W on Ga's site with added H near the interface of amorphous SiO2 on amorphous InGaZnO4, 0.3 Å into the amorphous InGaZnO4 from interface 1
functional: HSE06 hybrid DFT
remark: one site in one model; one charge is only metastable; the glass itself may hold the carrier; the passivant doesn't stay bonded at the defect; includes a wider rearrangement of the stack; not checked against measurements
ε(+1/0) − E_VBM, a-InGaZnO4: 3.54 eV